DFT results

At the rev-vdW-DF2 level, atomic H on CO-precovered Ru(0001) (5.9 CO/nm²) (1.02 nm² cell) shows a shortest H–Ru bond length between adsorbate and surface of 1.89 angstrom. At the vdW-DF2 level, H₂ on clean RuAl(110) (coverage 1.00 per nm², intact) (remark: partly dissociated, with a bond stretched by over 18%) shows a shortest bond from adsorbate H to surface Ru of 1.83 angstrom.